Crystal, Symmetry, Case, Theory, Remark, Result
monoclinic ZrO2, P21/c, "Ir on Zr's site, net spin 1 μB at charge -2 and 0 μB at charge -3", DD-r²SCAN, "one charge is never the lowest (negative U); such barriers missed their lab check, and real ones can be far lower", "classical activation energy for electron capture at charge -2, from the CC diagram 0.10 eV; Marcus electron-capture barrier, q = -2 0.12 eV"
"2×1-reconstructed Ge(001), otherwise H-terminated", -, "reaction Ga(C2H5)2* → GaH(C2H5)* + C2H4(g) (β-hydride elimination; the group's β H atom goes to the Ga atom that bore the alkyl) at the two atoms of one dimer (Ge-Ga(C2H5)2 and Ge-H), 2.56 nm² slab cell", transition-state theory on ωB97M-V//r²SCAN+rVV10, not checked against measurements, base-10 logarithm of the barrier-crossing rate constant in s⁻¹ at 300 °C 0.1; base-10 logarithm of the barrier-crossing rate constant in s⁻¹ at 400 °C 2.0; base-10 logarithm of the barrier-crossing rate constant in s⁻¹ at 500 °C 3.4